Cu6GeMoS8 in P63mc, temperature: 600 K by DFT-r2SCAN -> intragranular κ_lat along the a axis (grain size 100 nm) 1.8 W/(m K), lattice thermal conductivity κL of an individual 100 nm crystallite along the b axis 1.8 W/(m K), lattice thermal conductivity along the c axis within a single 100 nm grain 1.5 W/(m K)
CoLaSeO6 in P312 by DFT-HSE06 -> high-frequency relative permittivity 4.16, index of refraction (n) 2.04, double refraction 0.148, sub-gap reflectivity R 0.117, high-frequency polarizability α∞ 13.3 Å³ per formula unit